| crystal | space group | method | remark | mixing energy relative to PtS₂ and PtTe₂ in the P3̄m1 structure [meV atom⁻¹] |
|---|---|---|---|---|
| trigonal ordered PtTe₀.₅S₁.₅ | #164 | rVV10 | doubtful: the cell and its end members may not have kept one structure | 28.31 |